Computed values

- TmBi₂O₄Cl in P4/mmm, hole transport: HSE06 largest ratio of power factor to scattering time at room temperature 10 ×10¹⁰ W/(m K² s), largest ratio of power factor to scattering time at 600 K 32 ×10¹⁰ W/(m K² s), largest ratio of power factor to scattering time at 900 K 50 ×10¹⁰ W/(m K² s)
- Y₆SeO₁₂ in R-3, conduction electrons: r²SCAN with spin–orbit coupling largest ratio of power factor to scattering time at room temperature 4.1 ×10¹⁰ W/(m K² s), largest ratio of power factor to scattering time at 600 K 11 ×10¹⁰ W/(m K² s), largest ratio of power factor to scattering time at 900 K 17 ×10¹⁰ W/(m K² s)
- Ba₂SrWO₆ in R-3, hole transport: HSE06 with spin–orbit coupling largest ratio of power factor to scattering time at room temperature 28 ×10¹⁰ W/(m K² s), largest ratio of power factor to scattering time at 600 K 30 ×10¹⁰ W/(m K² s), largest ratio of power factor to scattering time at 900 K 32 ×10¹⁰ W/(m K² s)
- CdGaPS in R3m, conduction electrons: HSE06 with spin–orbit coupling max. power factor/τ (Seebeck magnitude ≥ 100 μV/K, T = 600 K) 4.0 ×10¹⁰ W/(m K² s)
- BaDy₂PdO₅ in P4/mbm, conduction electrons: HSE06 largest ratio of power factor to scattering time at room temperature 19 ×10¹⁰ W/(m K² s), largest ratio of power factor to scattering time at 600 K 27 ×10¹⁰ W/(m K² s), largest ratio of power factor to scattering time at 900 K 27 ×10¹⁰ W/(m K² s)
- MgCdZn2Te4 in I-42m, electrons: HSE06 with spin–orbit coupling max. power factor/τ (Seebeck magnitude ≥ 100 μV/K, T = 300 K) 1.5 ×10¹⁰ W/(m K² s), max. power factor/τ (Seebeck magnitude ≥ 100 μV/K, T = 600 K) 4.2 ×10¹⁰ W/(m K² s)
- ZnZrNb₂O₈ in P2, conduction electrons: HSE06 with spin–orbit coupling largest ratio of power factor to scattering time at room temperature 14 ×10¹⁰ W/(m K² s), largest ratio of power factor to scattering time at 600 K 25 ×10¹⁰ W/(m K² s), largest ratio of power factor to scattering time at 900 K 29 ×10¹⁰ W/(m K² s)
- SrAg₂Se₂ in P-3m1, hole transport: HSE06 with spin–orbit coupling max. power factor/τ (Seebeck magnitude ≥ 100 μV/K, T = 600 K) 27 ×10¹⁰ W/(m K² s)
- Ba₅Bi₂O₂ in P4/mmm, conduction electrons: HSE06 with spin–orbit coupling largest ratio of power factor to scattering time at room temperature 2.6 ×10¹⁰ W/(m K² s), largest ratio of power factor to scattering time at 600 K 6.5 ×10¹⁰ W/(m K² s), largest ratio of power factor to scattering time at 900 K 11 ×10¹⁰ W/(m K² s)
- YAuO₂ in R-3m, conduction electrons: r²SCAN with spin–orbit coupling largest ratio of power factor to scattering time at room temperature 11 ×10¹⁰ W/(m K² s), largest ratio of power factor to scattering time at 600 K 29 ×10¹⁰ W/(m K² s), largest ratio of power factor to scattering time at 900 K 52 ×10¹⁰ W/(m K² s)
- AgScHfS4 in Imma, holes: HSE06 with spin–orbit coupling largest ratio of power factor to scattering time at room temperature 11 ×10¹⁰ W/(m K² s), largest ratio of power factor to scattering time at 600 K 33 ×10¹⁰ W/(m K² s), largest ratio of power factor to scattering time at 900 K 56 ×10¹⁰ W/(m K² s)
- Sn₂SiS₄ in P2₁/c, conduction electrons: HSE06 with spin–orbit coupling largest ratio of power factor to scattering time at room temperature 14 ×10¹⁰ W/(m K² s), largest ratio of power factor to scattering time at 600 K 31 ×10¹⁰ W/(m K² s), largest ratio of power factor to scattering time at 900 K 40 ×10¹⁰ W/(m K² s)
- MgCd₃O₄ in Cmmm, conduction electrons: r²SCAN with spin–orbit coupling (remark: The undoped crystal's own electrons and holes change the coefficient by 10 μV/K or more up to 10¹⁸ per cm³ at 600 K and up to 10¹⁹ at 900 K, and the second set's often at heavier doping and lower temperature too. Those values hang on the gap, and on giving electrons and holes the same relaxation time. r2SCAN usually makes a gap too narrow. HSE06 gives these bands a gap of 1.33 eV) largest ratio of power factor to scattering time at room temperature 1.8 ×10¹⁰ W/(m K² s), largest ratio of power factor to scattering time at 600 K 4.9 ×10¹⁰ W/(m K² s), largest ratio of power factor to scattering time at 900 K 8.8 ×10¹⁰ W/(m K² s)
- La₂Zr₂O₇ pyrochlore, hole transport: r²SCAN with spin–orbit coupling largest ratio of power factor to scattering time at room temperature 26 ×10¹⁰ W/(m K² s), largest ratio of power factor to scattering time at 600 K 30 ×10¹⁰ W/(m K² s), largest ratio of power factor to scattering time at 900 K 29 ×10¹⁰ W/(m K² s)
- SrGa₂O(BO₃)₂ in R32, hole transport: HSE06 with spin–orbit coupling (remark: The holes are so heavy that they may hop rather than move in bands, which the calculation assumes) largest ratio of power factor to scattering time at room temperature 5.4 ×10¹⁰ W/(m K² s), largest ratio of power factor to scattering time at 600 K 3.8 ×10¹⁰ W/(m K² s), largest ratio of power factor to scattering time at 900 K 2.8 ×10¹⁰ W/(m K² s)
- La3NS3 in Pnma, holes: r²SCAN with spin–orbit coupling largest ratio of power factor to scattering time at room temperature 6.6 ×10¹⁰ W/(m K² s), largest ratio of power factor to scattering time at 600 K 11 ×10¹⁰ W/(m K² s), largest ratio of power factor to scattering time at 900 K 14 ×10¹⁰ W/(m K² s)
- Ag2SnSiTe4 in Fmm2, electrons: HSE06 with spin–orbit coupling largest ratio of power factor to scattering time at room temperature 18 ×10¹⁰ W/(m K² s), largest ratio of power factor to scattering time at 600 K 58 ×10¹⁰ W/(m K² s), largest ratio of power factor to scattering time at 900 K 87 ×10¹⁰ W/(m K² s)
- Ba₄Zn₃F₁₄ in P-62m, hole transport: r²SCAN with spin–orbit coupling (remark: The holes are so heavy that they may hop rather than move in bands, which the calculation assumes) largest ratio of power factor to scattering time at room temperature 4.2 ×10¹⁰ W/(m K² s), largest ratio of power factor to scattering time at 600 K 7.8 ×10¹⁰ W/(m K² s), largest ratio of power factor to scattering time at 900 K 8.9 ×10¹⁰ W/(m K² s)
- BaSrTi2O6 in I4mm, holes: HSE06 with spin–orbit coupling largest ratio of power factor to scattering time at room temperature 13 ×10¹⁰ W/(m K² s), largest ratio of power factor to scattering time at 600 K 39 ×10¹⁰ W/(m K² s), largest ratio of power factor to scattering time at 900 K 67 ×10¹⁰ W/(m K² s)
- Cu2CdGeTe2Se2 in C2, holes: HSE06 with spin–orbit coupling largest ratio of power factor to scattering time at room temperature 5.6 ×10¹⁰ W/(m K² s), largest ratio of power factor to scattering time at 600 K 22 ×10¹⁰ W/(m K² s), largest ratio of power factor to scattering time at 900 K 45 ×10¹⁰ W/(m K² s)
- SrPt4As6 in C2/c, electrons: r²SCAN with spin–orbit coupling (remark: The undoped crystal's own electrons and holes change the coefficient by 10 μV/K or more up to 10¹⁹ per cm³ at 600 K and up to 10¹⁹ at 900 K, and the second set's often at heavier doping and lower temperature too. Those values hang on the gap, and on giving electrons and holes the same relaxation time. r2SCAN usually makes a gap too narrow. HSE06 gives these bands a gap of 0.49 eV) largest ratio of power factor to scattering time at room temperature 5.7 ×10¹⁰ W/(m K² s), largest ratio of power factor to scattering time at 600 K 15 ×10¹⁰ W/(m K² s), largest ratio of power factor to scattering time at 900 K 26 ×10¹⁰ W/(m K² s)
- Ag₂Bi₂O₂SeS in P4mm, conduction electrons: r²SCAN with spin–orbit coupling (remark: The undoped crystal's own electrons and holes change the coefficient by 10 μV/K or more up to 10¹⁸ per cm³ at 600 K and up to 10¹⁹ at 900 K, and the second set's often at heavier doping and lower temperature too. Those values hang on the gap, and on giving electrons and holes the same relaxation time. r2SCAN usually makes a gap too narrow. HSE06 gives these bands a gap of 0.92 eV) largest ratio of power factor to scattering time at room temperature 2.4 ×10¹⁰ W/(m K² s), largest ratio of power factor to scattering time at 600 K 7.5 ×10¹⁰ W/(m K² s), largest ratio of power factor to scattering time at 900 K 15 ×10¹⁰ W/(m K² s)
- InGaSnF₆ in P3m1, conduction electrons: HSE06 with spin–orbit coupling largest ratio of power factor to scattering time at room temperature 5.1 ×10¹⁰ W/(m K² s), largest ratio of power factor to scattering time at 600 K 18 ×10¹⁰ W/(m K² s), largest ratio of power factor to scattering time at 900 K 35 ×10¹⁰ W/(m K² s)
- MgCdS₂ in R3m, hole transport: r²SCAN with spin–orbit coupling largest ratio of power factor to scattering time at room temperature 14 ×10¹⁰ W/(m K² s), largest ratio of power factor to scattering time at 600 K 32 ×10¹⁰ W/(m K² s), largest ratio of power factor to scattering time at 900 K 54 ×10¹⁰ W/(m K² s)
- PtIn8O8 in Fm-3m, electrons: HSE06 with spin–orbit coupling largest ratio of power factor to scattering time at room temperature 1.6 ×10¹⁰ W/(m K² s), largest ratio of power factor to scattering time at 600 K 4.4 ×10¹⁰ W/(m K² s), largest ratio of power factor to scattering time at 900 K 7.9 ×10¹⁰ W/(m K² s)
- Rb₂LiDyBr₆ in Fm-3m, hole transport: HSE06 largest ratio of power factor to scattering time at room temperature 27 ×10¹⁰ W/(m K² s), largest ratio of power factor to scattering time at 600 K 51 ×10¹⁰ W/(m K² s), largest ratio of power factor to scattering time at 900 K 66 ×10¹⁰ W/(m K² s)
- Sr2Ca2Bi2O in I4/mmm, holes: HSE06 with spin–orbit coupling max. power factor/τ (Seebeck magnitude ≥ 100 μV/K, T = 300 K) 4.9 ×10¹⁰ W/(m K² s)
- Ca2SnO4 in Pbam, electrons: HSE06 with spin–orbit coupling largest ratio of power factor to scattering time at room temperature 2.6 ×10¹⁰ W/(m K² s), largest ratio of power factor to scattering time at 600 K 7.2 ×10¹⁰ W/(m K² s), largest ratio of power factor to scattering time at 900 K 13 ×10¹⁰ W/(m K² s)
- YBiO3 in R3c, electrons: HSE06 with spin–orbit coupling largest ratio of power factor to scattering time at room temperature 11 ×10¹⁰ W/(m K² s), largest ratio of power factor to scattering time at 600 K 24 ×10¹⁰ W/(m K² s), largest ratio of power factor to scattering time at 900 K 33 ×10¹⁰ W/(m K² s)
- CaF2 in Fm-3m, holes: HSE06 with spin–orbit coupling largest ratio of power factor to scattering time at room temperature 39 ×10¹⁰ W/(m K² s), largest ratio of power factor to scattering time at 600 K 78 ×10¹⁰ W/(m K² s), largest ratio of power factor to scattering time at 900 K 100 ×10¹⁰ W/(m K² s)
- C₁₀H₈CdN₂O₄S in P-42₁m, conduction electrons: r²SCAN with spin–orbit coupling (remark: The electrons are so heavy that they may hop rather than move in bands, which the calculation assumes) largest ratio of power factor to scattering time at room temperature 4.8 ×10¹⁰ W/(m K² s), largest ratio of power factor to scattering time at 600 K 3.3 ×10¹⁰ W/(m K² s), largest ratio of power factor to scattering time at 900 K 2.4 ×10¹⁰ W/(m K² s)
- NaSr3TaO6 in R-3c, electrons: r²SCAN with spin–orbit coupling largest ratio of power factor to scattering time at room temperature 16 ×10¹⁰ W/(m K² s), largest ratio of power factor to scattering time at 600 K 24 ×10¹⁰ W/(m K² s), largest ratio of power factor to scattering time at 900 K 25 ×10¹⁰ W/(m K² s)